Computed values

## HgGa4As4S (R3m)
r²SCAN results
bulk modulus: 69 GPa

## wurtzite-stannite Cu2CdGeS4 (Pmn21)
r²SCAN results
magnetic moment: 0.00 μB/atom

## tetragonal Be1 Cu7 (P4/mmm)
r²SCAN results
magnetic moment: 0.00 μB/atom

## hexagonal Fe3 Li2 O8 Sb1 (P6₃mc)
r2SCAN+U results
largest atomic moment: 3.95 μB
magnetisation: 0.00 T
lead of parallel spins over the best other order: -22 meV per magnetic atom